Simulation summary

cubic Hf3N4 (space group No. 220), (211) facet by r2SCAN (remark: may be polar) => surface energy γ 2.2 J m-2
Hg2SiOF6 (space group No. 227), (110) facet by r2SCAN => surface energy γ 0.3 J m-2
Nb4AuNaBr4F24 (space group No. 2), (010) facet by r2SCAN+rVV10 (remark: perhaps lowered by a distortion) => surface energy γ 0.4 J m-2
alpha-NbO2 (space group I41/a), (101) surface by r2SCAN (remark: perhaps lowered by a distortion) => surface energy γ 1.3 J m-2
Mn2SiO4 (space group No. 62), (010) facet by r2SCAN+U => surface energy γ 0.8 J m-2
ordered Cs0.75Na0.25Ge0.5Si0.5 (space group No. 62), (001) facet by r2SCAN => surface energy γ 0.2 J m-2
KAu intermetallic (space group No. 225), (100) facet by r2SCAN => surface energy γ 0.1 J m-2
Fe5Be5GaSi4 (iron beryllium gallium silicide) (space group No. 79), (110) facet, spin-unpolarized by r2SCAN => surface energy γ 2.4 J m-2
ordered Ba1.5Sr0.5MgIrO6 (space group No. 224), (210) facet by r2SCAN (remark: may be polar) => surface energy γ 1.3 J m-2
ThCr2Ge2 (thorium chromium germanide) (space group No. 139), (103) facet by PBEsol => surface energy γ 1.5 J m-2
Al2AsP (space group I-42d), (102) surface by r2SCAN => surface energy γ 0.9 J m-2
cubic Na3SbSe4, (110) facet by r2SCAN+rVV10 => surface energy γ 0.3 J m-2
Pd9Pb intermetallic (space group No. 123), (001) facet, same facet, different termination by r2SCAN => surface energy γ 1.4 J m-2
InCdPd2Co2Sc2 (space group No. 99), (113) facet by r2SCAN => surface energy γ 1.6 J m-2
Zr3NbNi2 intermetallic (space group No. 227), (100) facet, spin-unpolarized by r2SCAN => surface energy γ 2.1 J m-2
Cs2HgSn intermetallic (space group No. 120), (112) facet by r2SCAN (remark: perhaps lowered by a distortion) => surface energy γ 0.1 J m-2